{"compound": "clean (110) surface of tungsten", "system": "reaction MoOCl4 → MoOCl3* + Cl* at a full inhibitor layer of 3-hexyne (bound by hexyne → C6H9* + ½ H2; 3.4 per nm²), 10 Pa gas pressure, 1.48 nm² cell", "method": "transition-state theory on optB88-vdW//r2SCAN+rVV10", "remark": "not checked against measurements; a product has no bond to the surface, and might desorb; each molecule is taken to wait as the bound ion; its electronic state is in doubt; with estimated vibrations", "log10(k_rev/s⁻¹) at 400 °C": 5.1}
{"compound": "pristine TiN(100)", "system": "reaction RuCp2 → C10H9Ru* + H* (by C-H scission, with the H going to the surface's N; RuCp2 = bis(cyclopentadienyl)ruthenium) at a full inhibitor layer of acetic acid (bound by AcOH → C2H3O2* + ½ H2; 5.6 per nm²), 10 Pa gas pressure, 1.78 nm² cell", "method": "transition-state theory on rev-vdW-DF2//r2SCAN+rVV10", "remark": "not checked against measurements; a higher saddle may lie on the way; a product has no bond to the surface, and might desorb; with estimated vibrations", "log10(k_rev/s⁻¹) at 250 °C": 6.0}